DFT-PBE gives rhombohedral Mn3MgCu2O8 (space group #166) a formation energy per atom of -1.6 eV/atom.

DFT-PBEsol gives CdMg5Sb4 (space group P-42m) a formation energy per atom of -0.2 eV/atom.

DFT (LDA) predicts that Ta4WS8 (space group P-3m1) (remark: doubtful: it includes the strain energy of another functional's geometry) has a formation energy per atom of -1.1 eV/atom.

MACE-MPA-0 (machine-learned potential) predicts that hexagonal CdSnTe2 (space group #187) (remark: doubtful: it includes the strain energy of another functional's geometry) has a formation energy per atom of -0.2 eV/atom.

MACE-MPA-0 (machine-learned potential) predicts that monoclinic GaAlIn3As5 (space group #8) has a formation energy per atom of -0.3 eV/atom.

DFT-PBEsol gives InAlPAs (space group P3m1) a formation energy per atom of -0.3 eV/atom.

MACE-MPA-0 (machine-learned potential) gives tetragonal Ga2YLaO6 (space group #121) a formation energy per atom of -2.8 eV/atom.

DFT-PBEsol predicts that ZnSiS3 (space group R3c) (remark: doubtful: it includes the strain energy of another functional's geometry) has a formation energy per atom of -0.5 eV/atom.

DFT-PBEsol gives tetragonal Co8W3Ti (space group #115) a formation energy per atom of -0.1 eV/atom.

DFT-PBEsol gives orthorhombic TaTiSi4 (space group #38) a formation energy per atom of -0.5 eV/atom.

PET-MAD-S 1.6 (machine-learned potential) gives TiSiC2 (space group P63mc) a formation energy per atom of -0.3 eV/atom.

SevenNet-l3i5 (machine-learned potential) predicts that rammelsbergite (nickel diarsenide) has a formation energy per atom of -0.3 eV/atom.

DFT-r2SCAN predicts that WIrO4 (space group P-421m) has a formation energy per atom of -1.5 eV/atom.

optB88-vdW predicts that hexagonal GaSr6As5 (space group #193) (remark: doubtful: it includes the strain energy of another functional's geometry) has a formation energy per atom of -1.2 eV/atom.

RPBE predicts that rhombohedral Al2Zn3Pt3 (space group #160) has a formation energy per atom of -0.5 eV/atom.

SevenNet-l3i5 (machine-learned potential) gives monoclinic Al2GaInAs2Sb2 (space group #9) a formation energy per atom of -0.3 eV/atom.